DFT results

crystal  case  method  remark  threshold defect concentration (lowering the lattice thermal conductivity at 300 K by 10%) [cm⁻³]  threshold defect concentration (lowering the lattice thermal conductivity at 300 K by 50%) [cm⁻³]
Al1 N1  substitutional Ni impurity at the Al site, zero charge, 3 unpaired e⁻, directional avg.  r2SCAN + T-matrix and Boltzmann transport  this method missed its lab check; leaves out scattering by the defect's spin or reorientation  7.1e+18  1.2e+20